Calculated properties

Y2NiIrSi4 (Amm2, no. 38) was studied in r²SCAN, where its elastic constant (C44) equals 68.7 GPa, its elastic constant (C55) equals 73.3 GPa and its elastic constant (C66) equals 56.3 GPa.

Within r2SCAN+U, Mg3NiO4 (Pm-3m, no. 221) is found to have an elastic constant (C11) of 328 GPa, an elastic constant (C12) of 97.9 GPa and an elastic constant (C44) of 139 GPa.